Simulation summary

harmonic transition-state theory on optB88-vdW//rev-vdW-DF2 predicts that the surface reaction SiClF<sub>3</sub>_ads → SiF<sub>3</sub>_ads + Cl_ads on NiSi(111), Ni/Si termination (remark: the same calculation in rev-vdW-DF2 missed its lab check on barriers) has a log10 of the forward rate constant in s⁻¹ (200 °C) of 6.8, a log10 of the forward rate constant in s⁻¹ (300 °C) of 7.7, a log10 of the forward rate constant in s⁻¹ (400 °C) of 8.4, a log10 of the backward rate constant in s⁻¹ (300 °C, per site at unit coverages) of -3.4 and a log10 of the reaction probability per collision from the gas (300 °C) of -5.0. harmonic transition-state theory on RPBE//rev-vdW-DF2 predicts that the reaction PhEt* + O* → cyclo[C(CHCH3)CHCHCHCHCH]* + OH* on Mo(110) (PhEt: ethylbenzene) has a log10 of the forward rate constant in s⁻¹ (200 °C, per site at unit coverages) of -2.6, a log10 of the forward rate constant in s⁻¹ (300 °C, per site at unit coverages) of 0.0, a log10 of the forward rate constant in s⁻¹ (400 °C, per site at unit coverages) of 1.8 and a log10 of the backward rate constant in s⁻¹ (300 °C, per site at unit coverages) of 7.5. harmonic transition-state theory on r2SCAN+rVV10//rev-vdW-DF2 predicts that the reaction (CH3)3CNH2* → CH3C(CH2)(CH3)NH2* + H* on Ru(0001) (remark: the same calculation in rev-vdW-DF2 missed its lab check on barriers) has a log10 of the forward rate constant in s⁻¹ (200 °C) of 7.9, a log10 of the forward rate constant in s⁻¹ (300 °C) of 8.7, a log10 of the forward rate constant in s⁻¹ (400 °C) of 9.3, a log10 of the backward rate constant in s⁻¹ (300 °C, per site at unit coverages) of 4.9 and a log10 of the reaction probability per collision from the gas (300 °C) of 0.0. harmonic transition-state theory on rev-vdW-DF2 predicts that the reaction Mo(CO)3* → Mo(CO)2* + CO* on Si-terminated Mo3Si(110) (remark: this method missed its lab check on barriers; an earlier saddle may be higher) has a log10 of the forward rate constant in s⁻¹ (200 °C) of 7.1, a log10 of the forward rate constant in s⁻¹ (300 °C) of 8.0, a log10 of the forward rate constant in s⁻¹ (400 °C) of 8.7 and a log10 of the backward rate constant in s⁻¹ (300 °C, per site at unit coverages) of 9.8. harmonic transition-state theory on r2SCAN+rVV10//rev-vdW-DF2 gives the reaction SiC* → C* + Si* on Si-terminated C54-TiSi2(111) (remark: the same calculation in rev-vdW-DF2 missed its lab check on barriers) a log10 of the forward rate constant in s⁻¹ (200 °C) of -1.6, a log10 of the forward rate constant in s⁻¹ (300 °C) of 0.9 and a log10 of the forward rate constant in s⁻¹ (400 °C) of 2.7. harmonic transition-state theory on RPBE//rev-vdW-DF2 gives the loss of one H atom from adsorbed NHNH to the W(110) surface, leaving NHN* and H* a log10 of the forward rate constant in s⁻¹ (200 °C) of 2.6, a log10 of the forward rate constant in s⁻¹ (300 °C) of 4.5, a log10 of the forward rate constant in s⁻¹ (400 °C) of 5.8, a log10 of the backward rate constant in s⁻¹ (300 °C, per site at unit coverages) of -1.0 and a log10 of the reaction probability per collision from the gas (300 °C) of 0.0. harmonic transition-state theory on rev-vdW-DF2 predicts that the reaction Al(CH3CH(CH2)CH3)2(EtCp)* → Al(CH3CH(CH2)CH3)(EtCp)* + CH3CH(CH2)CH3* on Al/Co-terminated CoAl(110) (remark: this method missed its lab check on barriers; the program warned about an electronic state) has a log10 of the forward rate constant in s⁻¹ (200 °C) of 9.7, a log10 of the forward rate constant in s⁻¹ (300 °C) of 10.2, a log10 of the forward rate constant in s⁻¹ (400 °C) of 10.5, a log10 of the backward rate constant in s⁻¹ (300 °C, per site at unit coverages) of 4.6 and a log10 of the reaction probability per collision from the gas (300 °C) of 0.0. harmonic transition-state theory on r2SCAN+rVV10//rev-vdW-DF2 gives the MoCl(a) → Mo(a) + Cl(a) dissociation step on the Si-terminated Mo<sub>5</sub>Si<sub>3</sub>(110) facet (remark: the same calculation in rev-vdW-DF2 missed its lab check on barriers) a log10 of the forward rate constant in s⁻¹ (200 °C) of -3.7, a log10 of the forward rate constant in s⁻¹ (300 °C) of -1.0, a log10 of the forward rate constant in s⁻¹ (400 °C) of 1.0 and a log10 of the backward rate constant in s⁻¹ (300 °C, per site at unit coverages) of 5.1. harmonic transition-state theory on RPBE//rev-vdW-DF2 gives the reaction Ti(N(CH3)2)Cl* → TiCl* + N(CH3)2* on Al-terminated γ-TiAl(110) (remark: may include the slab's own magnetism) a log10 of the forward rate constant in s⁻¹ (200 °C) of 0.0, a log10 of the forward rate constant in s⁻¹ (300 °C) of 2.1, a log10 of the forward rate constant in s⁻¹ (400 °C) of 3.6 and a log10 of the backward rate constant in s⁻¹ (300 °C, per site at unit coverages) of 7.8. harmonic transition-state theory on r2SCAN+rVV10//rev-vdW-DF2 predicts that the reaction AlH(CH3)Cl* → AlHCl* + CH3* on Al-terminated RuAl(100) (remark: the same calculation in rev-vdW-DF2 missed its lab check on barriers) has a log10 of the forward rate constant in s⁻¹ (200 °C) of -3.5, a log10 of the forward rate constant in s⁻¹ (300 °C) of -0.7, a log10 of the forward rate constant in s⁻¹ (400 °C) of 1.4, a log10 of the backward rate constant in s⁻¹ (300 °C, per site at unit coverages) of 6.2 and a log10 of the reaction probability per collision from the gas (300 °C) of 0.0. harmonic transition-state theory on optB88-vdW//rev-vdW-DF2 gives the reaction SiH2OC(CH3)(CHC(CH3)(O))* → acac* + SiH2* on Si-terminated NiSi2(111) (acac: acetylacetonate) (remark: the same calculation in rev-vdW-DF2 missed its lab check on barriers) a log10 of the forward rate constant in s⁻¹ (200 °C) of 2.5, a log10 of the forward rate constant in s⁻¹ (300 °C) of 4.7, a log10 of the forward rate constant in s⁻¹ (400 °C) of 6.2 and a log10 of the backward rate constant in s⁻¹ (300 °C, per site at unit coverages) of 8.7. harmonic transition-state theory on r2SCAN+rVV10//rev-vdW-DF2 predicts that the loss of one Cl atom from adsorbed CoCl<sub>2</sub> to the Co(0001) surface, leaving CoCl* and Cl* (remark: the same calculation in rev-vdW-DF2 missed its lab check on barriers; it probably has a faster way to split) has a log10 of the forward rate constant in s⁻¹ (200 °C) of 11.5, a log10 of the forward rate constant in s⁻¹ (300 °C) of 11.7, a log10 of the forward rate constant in s⁻¹ (400 °C) of 11.8, a log10 of the backward rate constant in s⁻¹ (300 °C, per site at unit coverages) of 10.0 and a log10 of the reaction probability per collision from the gas (300 °C) of 0.0. harmonic transition-state theory on optB88-vdW//rev-vdW-DF2 gives the loss of one H atom from adsorbed CH<sub>2</sub>CH<sub>2</sub>OH to the Ir(111) surface, leaving CH<sub>2</sub>CHOH* and H* (remark: the same calculation in rev-vdW-DF2 missed its lab check on barriers) a log10 of the forward rate constant in s⁻¹ (200 °C) of 8.4, a log10 of the forward rate constant in s⁻¹ (300 °C) of 9.4, a log10 of the forward rate constant in s⁻¹ (400 °C) of 10.0 and a log10 of the backward rate constant in s⁻¹ (300 °C, per site at unit coverages) of 7.1. harmonic transition-state theory on RPBE//rev-vdW-DF2 gives the reaction Al(hfac)(CH3)2* → Al(CH3)2* + hfac* on Al-terminated θ-CuAl2(001) (hfac: hexafluoroacetylacetonate) a log10 of the forward rate constant in s⁻¹ (200 °C) of 4.5, a log10 of the forward rate constant in s⁻¹ (300 °C) of 6.0, a log10 of the forward rate constant in s⁻¹ (400 °C) of 7.1 and a log10 of the reaction probability per collision from the gas (300 °C) of -9.1. harmonic transition-state theory on r2SCAN+rVV10//rev-vdW-DF2 predicts that loss of one F atom from adsorbed SiF<sub>4</sub> to the surface, forming SiF<sub>3</sub>* and F*, on Si-terminated TaSi<sub>2</sub>(10-12) (remark: the same calculation in rev-vdW-DF2 missed its lab check on barriers) has a log10 of the forward rate constant in s⁻¹ (200 °C) of 4.7, a log10 of the forward rate constant in s⁻¹ (300 °C) of 5.9, a log10 of the forward rate constant in s⁻¹ (400 °C) of 6.7, a log10 of the backward rate constant in s⁻¹ (300 °C, per site at unit coverages) of 4.5 and a log10 of the reaction probability per collision from the gas (300 °C) of -6.9. harmonic transition-state theory on r2SCAN+rVV10//rev-vdW-DF2 gives the elementary step CCCHCHCHCHCHO* + O* → CCCHCHCHCHCO* + OH* on Cu(111) (remark: the same calculation in rev-vdW-DF2 missed its lab check on barriers) a log10 of the forward rate constant in s⁻¹ (200 °C, per site at unit coverages) of 0.0, a log10 of the forward rate constant in s⁻¹ (300 °C, per site at unit coverages) of 2.4, a log10 of the forward rate constant in s⁻¹ (400 °C, per site at unit coverages) of 4.0 and a log10 of the backward rate constant in s⁻¹ (300 °C, per site at unit coverages) of 4.0.